DFT results

[r2SCAN] Sr2RhNbO6 (R-3): shear modulus G = 53.3 GPa, Young's modulus (Y) = 146 GPa, Poisson's ratio = 0.37, crystal density = 6.20 g cm⁻³, bulk modulus of elasticity = 184 GPa, universal anisotropic index = 0.70